bond-order (force field) predicts that Cd4Te3Se (P-43m) (-0.8% biaxial strain in the (001) plane) has an energy relative to the unstrained cell of 0.719 meV/atom and a mean in-plane stress, positive in tension of -0.446 GPa. PET-OMat-S (machine-learned potential) predicts that Na2SeO4 (Cmcm) (+1.5% uniaxial strain along [010]) has an energy relative to the unstrained cell of 0.629 meV/atom and a uniaxial stress, positive in tension of 0.900 GPa. PET-OMAD-S (machine-learned potential) predicts that Ta2Co (I4/mcm) (+3% uniaxial strain along [110], other dimensions held) has an energy relative to the unstrained cell of 11.79 meV/atom and a uniaxial stress, positive in tension of 8.018 GPa. PET-OMat-S (machine-learned potential) gives chalcopyrite AgGaS2 (I-42d) (-1.6% biaxial strain in the (110) plane) an energy relative to the unstrained cell of 3.404 meV/atom and a mean in-plane stress, positive in tension of -1.594 GPa. PET-OMat-S (machine-learned potential) gives Mg3La3Pt2Pd (P-62m) (-0.5% biaxial strain in the (0001) plane) an energy relative to the unstrained cell of 0.217 meV/atom and a mean in-plane stress, positive in tension of -0.296 GPa. Stillinger-Weber (force field) gives ZnSe (R3m) (+1% biaxial strain in the (0001) plane) an energy relative to the unstrained cell of 1.598 meV/atom and a mean in-plane stress, positive in tension of 1.159 GPa. SevenNet-l3i5 (machine-learned potential) predicts that NiTiO3 (R32) (-3% biaxial strain in the (0001) plane) (remark: not the ground state) has an energy relative to the unstrained cell of 17.38 meV/atom and a mean in-plane stress, positive in tension of -9.176 GPa. PET-OMat-S (machine-learned potential) predicts that tetragonal U3Si (+2.4% biaxial strain in the (100) plane, other dimensions held) has an energy relative to the unstrained cell of 21.38 meV/atom and a mean in-plane stress, positive in tension of 6.924 GPa.